First-principles data

At the r2SCAN meta-GGA level, AlNiSi2P4 in I-42m shows a magnetization M of 0.00 μ_B/atom.